crystal	space group	case	method	result
Pd₃Al	#221	-	MS1	volume per atom 14.3 Å³/atom
Ti₄IrAu(1 1 0)	#123	4.3 Å film	r²SCAN	DOS near E_F (about ±0.2 eV) 1.585 states/eV per atom
MnCo₂Zn	#225	-	OFR2	DOS near E_F (about ±0.4 eV) 0.987 states/eV per atom; spin polarisation near the Fermi level 37.28 %; highest spin moment of any atom 2.468 Bohr magnetons
TaNb₄Fe	#12	-	r²SCAN+rVV10	DOS near E_F (about ±0.4 eV) 0.963 states/eV per atom; spin polarisation near the Fermi level -2.21 %; highest spin moment of any atom 2.060 Bohr magnetons